With PBEsol on r2SCAN+rVV10 geometries, we obtain for Be-doped rock-salt MgO (5 Be replacing Mg in 16 formula units) (most stable configuration found, fully relaxed, P1 symmetry, pseudocubic a ≤ b ≤ c) (remark: not checked against measurements; the rock-salt cell is probably only metastable) an average Born effective charge of Mg along the a axis of 1.98 e, a mean Born effective charge Z*bb of Mg of 1.99 e, a mean Z*cc(Mg) of 1.99 e, an average Born effective charge of Be along the a axis of 1.83 e, a mean Born effective charge Z*bb of Be of 1.83 e and a mean Z*cc(Be) of 1.79 e.

Calculations on a (110) superlattice of rock-salt MgO and CaO (2 and 2 cation planes in turn, stress-free, space group Pmmn, pseudocubic axes a ≤ b) with PBEsol on r2SCAN+rVV10 geometries (remark: not checked against measurements) yield an average Born effective charge of Mg along the a axis of 2.07 e, a mean Born effective charge Z*bb of Mg of 2.07 e, a mean Z*cc(Mg) of 2.05 e, an average Born effective charge of Ca along the a axis of 2.31 e, a mean Born effective charge Z*bb of Ca of 2.31 e and a mean Z*cc(Ca) of 2.41 e.